{"compound": "amorphous InGaZnO4 (cooled at 3 K/ps)", "system": "O atom (bonded to 1 In, 1 Ga and 1 Zn; 3.81 Å from the defect) at an O vacancy holding two H (charge +2; as one H on metal and a hydroxyl; the missing O was bonded to 2 In, 1 Ga and 1 Zn; nearest metals Ga at 1.9 Å, Zn at 2.1 Å, In at 2.3 Å, In at 2.5 Å and Zn at 3.3 Å)", "method": "HSE06 on r2SCAN geometries", "remark": "such values missed their lab check; a learned potential made the glass", "C_Q(¹⁷O) [MHz]": -3.44}